Simulation summary

Calculations on a-Hf–Nb–Si–O (22 at.% Hf, 5.5 at.% Nb, 4.9 at.% Si and 67.6 at.% O) with r²SCAN+rVV10 (remark: a learned potential made the glass; this method failed its lab check; its conductivities tend to be low) yield an Allen-Feldman thermal conductivity at 100 K of 0.364 W/m·K, an Allen-Feldman thermal conductivity at 150 K of 0.499 W/m·K, an Allen-Feldman thermal conductivity at 200 K of 0.602 W/m·K, an Allen-Feldman thermal conductivity at 250 K of 0.680 W/m·K, an Allen-Feldman thermal conductivity at 400 K of 0.812 W/m·K and an Allen-Feldman thermal conductivity at 500 K of 0.854 W/m·K.